{"compound": "monoclinic HfO2", "space_group": "P21/c", "system": "W on Hf's site next to a vacancy of O, charge +1, spin 1/2, on the O site with 4 Hf at a mean 2.20 Å, about C1 symmetry, nucleus: Hf with 7 O at 2.04 to 2.23 Å, 3.38 Å from the atom with the most spin", "method": "HSE06", "remark": "hardly checked against measurements for such a metal; the isotropic part lacks core polarization", "isotropic component of the ¹⁷⁷Hf hyperfine tensor [MHz]": 23.4, "¹⁷⁷Hf dipolar HFC A_dip (A∥ = A_iso + 2A_dip) [MHz]": 0.64}